Simulation summary

According to r2SCAN+rVV10, a single Mo adatom on Cu(111) with Mo in a quarter of its top layer (remark: this method missed its lab check on metal adatoms; functionals disagree on its spin; the added element's arrangement is assumed) has an adsorption energy from the free atom (negative if bound) of -3.926 eV.